Calculated properties

YP (001) (No. 225), 11.2 Å film
functional: DFT (r2SCAN)
vacuum work function: 3.91 eV

C54 TiSi2 (001), 10.7 Å film
functional: DFT (LDA)
DOS within ~0.2 eV of EF: 0.545 states/eV per atom

ScTaMnCo (P4mm), (110) surface, 6.5 Å film
functional: DFT-PBE
remark: doubtful
theoretical band gap: 0.00 eV

ScInGaN3 (P3m1), Si substituting for Ga, 1 in 4
functional: DFT-PBEsol
substitution energy E_sub: 0.18 eV

HfSiO (P4/nmm), (100) surface, 8.2 Å film
functional: rev-vdW-DF2
vacuum work function: 4.50 eV

Ag3Sn (Pmmn), (100) surface, 9.5 Å film
functional: DFT (LDA)
vacuum work function: 4.83 eV

ZrTiVN3 (P3m1), Cl substituting for N (next to 3 Ti and 3 V), 8.33% Cl
functional: DFT-PBEsol
DOS within ~0.4 eV of EF: 0.404 states/eV per atom
DOS spin polarization near EF: 4.95 %
total spin magnetic moment of the cell: 0.282 Bohr magnetons
largest atomic spin magnetic moment: 0.692 Bohr magnetons

MnP-type CrP (Pnma), (100) surface, 10.7 Å film
functional: DFT (LDA)
remark: doubtful: it includes the strain energy of another functional's geometry
γ_surf: 3.21 J m-2

beta-SrSi2 (No. 141)
functional: DFT-PBE
DOS within ~0.4 eV of EF: 0.306 states/eV per atom

ScSn3 (No. 194), Lu incorporated on the Sc sublattice (Lu_Sc), 25% Lu
functional: DFT (r2SCAN)
cell length a: 6.336 Å
cell parameter along the c axis: 5.707 Å
average distance from the dopant site to its 12 nearest neighbors: 3.288 Å
volumetric strain based on volume per atom: 0.740 %

Cs2MnHF5 (No. 107)
functional: DFT-PBEsol
volume: 19.1 A^3/atom

rock salt ScN (001) (No. 225), 11.3 Å film
functional: DFT-PBE
remark: doubtful: the gap is so narrow that the bands may be crossed or inverted
theoretical band gap: 0.04 eV
observed: bulk ScN (Fm-3m): band gap = 0.9 eV

Mg7S6Se (No. 44), Sb incorporated on the S sublattice (Sb_S) (site 2 of 3), 8.33% Sb
functional: DFT-PBEsol
remark: doubtful: the k-mesh, or the interpolation on it, may be too coarse
total spin magnetic moment of the cell: 0.334 Bohr magnetons
largest atomic spin magnetic moment: 0.085 Bohr magnetons

CaMnSi (No. 129), Ge incorporated on the Si sublattice (Ge_Si), 1 in 8
functional: DFT-PBE
DOS within ~0.4 eV of EF: 0.719 states/eV per atom
DOS spin polarization near EF: -19.16 %
total spin magnetic moment of the cell: 15.53 Bohr magnetons
largest atomic spin magnetic moment: 2.161 Bohr magnetons

TaNbCN (P3m1), (11-20) surface, 4.5 Å film
functional: DFT (r2SCAN)
DOS within ~0.2 eV of EF: 0.673 states/eV per atom

ordered Ta0.5Nb0.5Mn2 (No. 216), neutral Mn antisite on the Nb site (Mn_Nb), 24-atom cell
functional: DFT (r2SCAN)
remark: doubtful
total spin magnetic moment of the cell: 24.09 Bohr magnetons

chalcopyrite-type ZnGeP2, neutral Zn-site vacancy (V_Zn), 32-atom cell, from the pure elements
functional: PET-MAD-S 1.6 (machine-learned potential)
ΔEf: 2.91 eV

NbNiSi (110) (No. 216), 4.0 Å film
functional: DFT-PBE
γ_surf: 1.95 J m-2

Mg2SnSiN4 (100) (No. 82), 7.1 Å film
functional: DFT-PBE
vacuum work function: 5.39 eV

La2Sb2TeS (No. 129)
functional: DFT-PBE
cell length a: 4.291 Å
cell parameter along the c axis: 18.97 Å

GaAl2N3 (No. 156), neutral Al-site vacancy (V_Al) (site 1 of 2), 24-atom cell
functional: DFT-PBEsol
remark: doubtful: the moment doesn't fit the electron count, so bands are partly filled on this k-mesh
total spin magnetic moment of the cell: 1.85 Bohr magnetons
largest atomic spin magnetic moment: 0.413 Bohr magnetons

ZnO
functional: DFT (r2SCAN)
theoretical widest band gap in the vicinity of the Fermi level: 1.225 eV
theoretical electronic gap between occupied and empty levels: 1.225 eV
observed: band gap = 3.25 eV

NaScO2 (No. 141), Lu incorporated on the Sc sublattice (Lu_Sc), 1 in 8
functional: DFT (r2SCAN)
substitution energy E_sub: 0.05 eV

MoVSe4 (No. 187), Cr incorporated on the Mo sublattice (Cr_Mo), 1 in 4
functional: DFT (LDA)
DOS within ~0.4 eV of EF: 0.349 states/eV per atom
DOS spin polarization near EF: -14.63 %
total spin magnetic moment of the cell: 3.047 Bohr magnetons
largest atomic spin magnetic moment: 0.908 Bohr magnetons

SrCaPBr, (110)-cut slab, about 9 Å thick (on the ordered crystal's own axes), with Zn for the outermost Ca
functional: DFT-PBE
theoretical band gap: 0.00 eV

SnW2MoS8 (No. 156), neutral S antisite on the W site (S_W) (site 1 of 2), 36-atom cell
functional: DFT-PBE
DOS within ~0.4 eV of EF: 0.149 states/eV per atom

LaCuOS (No. 129), Cl incorporated on the S sublattice (Cl_S), 1 in 8
functional: DFT-PBEsol
theoretical widest band gap in the vicinity of the Fermi level: 1.302 eV
theoretical electronic gap between occupied and empty levels: 0.000 eV
observed: undoped LaCuOS (P4/nmm): band gap = 3.1 eV (298 K)

BP, free-standing 2D crystal
functional: CHGNet 0.3.0 (machine-learned potential)
average two-dimensional elastic modulus E2D: 95.53 N/m

In2GaB3N3P3 (P31m)
functional: DFT-PBEsol
remark: doubtful: it includes the strain energy of another functional's geometry
ΔHf: -0.28 eV/atom

TiTaGe2Si2 (100) (No. 5), 10.6 Å film
functional: DFT (r2SCAN)
vacuum work function: 4.33 eV

LiInO2 (No. 129), Mg incorporated on the Li sublattice (Mg_Li), under +1.5% of biaxial strain in the (001) plane (on the ordered crystal's own axes), 12.5% Mg
functional: PBE+D3(BJ)
cell length a: 3.374 Å
cell parameter along the c axis: 8.381 Å
average distance from the dopant site to its 4 nearest neighbors: 1.925 Å
volumetric strain based on volume per atom: 1.167 %

purple plague (AuAl2), Cu incorporated on the Au sublattice (Cu_Au), 1 in 16
functional: DFT (LDA)
remark: doubtful: it includes the strain energy of another functional's geometry
substitution energy E_sub: 0.92 eV